rhombohedral ScSbS3 (space group R3m)
functional: optB86b-vdW
barrier to sliding: 2.18 meV/Å²
barrier to sliding, at the harder gap if there are two: 2.18 meV/Å²

Cr3Si4 (space group I4/mmm)
functional: GGA-PBEsol
largest atomic moment: 1.09 μB
magnetisation: 0.00 T
size of the spin polarisation at Fermi level: 0.00 %
lead of parallel spins over the best other order: -25 meV per magnetic atom

orthorhombic LiSn3Te4 (space group Cmmm)
functional: r2SCAN+rVV10
density: 6.13 g/cm³
energy above competing phases: 11 meV/atom
cohesive energy: 3.18 eV/atom
states at Fermi level: 0.43 per eV per atom

monoclinic TlCu(SO4)(OH) (space group P21/m)
functional: r2SCAN+U+rVV10
bulk modulus: 46 GPa

rhombohedral Sc5Zr3N8(01-12) surface (space group R-3m)
functional: r²SCAN
surface energy: 1.5 J/m²

rhombohedral La2MgMnO6 (space group R-3)
functional: r²SCAN
formation energy: -3.2 eV per atom

monoclinic Cs3SnTe3(11-1) surface (space group C2/c)
functional: r2SCAN+rVV10
surface energy: 0.3 J/m²

monoclinic Hg2Sb3Cl (space group C2/c)
functional: r²SCAN
electronic permittivity by r2SCAN: 13.26

Y3C2 (space group Fddd)
functional: GGA-PBEsol
bulk modulus: 82 GPa

monoclinic Ag2HgSiTe3Se (space group Cm)
functional: r2SCAN+rVV10
density: 6.42 g/cm³
energy above competing phases: 45 meV/atom
cohesive energy: 2.91 eV/atom

monoclinic dysprosium niobate
functional: r²SCAN
bulk modulus: 156 GPa

cubic Mg3CdTe4 (space group P-43m), interstitial Cu
functional: the study of a defect (r2SCAN+rVV10, against HSE06's band edges)
defect's formation energy in mid-gap, under the growth that favours it: 1.06 eV
interstitial's formation energy in mid-gap, from its element: 1.06 eV

Ca2FeMoO6 (space group P21/c)
functional: HSE
calculated band gap: 0.5 eV

hexagonal GaAlTe2 (space group P-6m2), neutral Ga vacancy
functional: r²SCAN
change of the net moment by a vacancy: 0.30 μB

tetragonal CuBe2GaS4(110) surface (space group I-42m)
functional: HSE06, as a correction to r2SCAN+rVV10
ionisation energy by HSE06: 6.31 eV
electron affinity by HSE06 at the most stable face: 2.92 eV

rhombohedral CdAl4As4S (space group R3m)
functional: r²SCAN
density: 3.94 g/cm³
energy above competing phases: -11 meV/atom
cohesive energy: 3.66 eV/atom

rhombohedral MgZrN2 (space group R-3m)
functional: HSE06 with spin-orbit coupling where it matters, over all directions
electron effective mass: 0.37 electron masses

Na2BaSi4 (space group Ima2)
functional: HSE
calculated least direct gap: 1.69 eV
calculated band gap with spin-orbit coupling: 1.56 eV

perrierite-type Sr4Ti5Si4O22 (space group C2/m), neutral O vacancy, O-rich
functional: r2SCAN+U
formation energy: 5.0 eV

triclinic Bi17Sc6O33(BO3) (space group P1)
functional: r2SCANh
formation energy: -1.9 eV per atom

orthorhombic lithium hafnate (space group Cmmm)
functional: HSE
magnetic moment: 0.0 μB per atom

rhombohedral Sc3VO6 (space group R-3)
functional: r²SCAN
remark: the magnetic order is undecided
magnetic moment: 0.2 μB per atom

trigonal NiAuSn2 (space group P-3m1)
functional: DFT-LDA
magnetic moment: 0.0 μB per atom

Ho3ONSe2 (space group C2/m), (20-1) surface
functional: r²SCAN
surface energy: 0.6 J/m²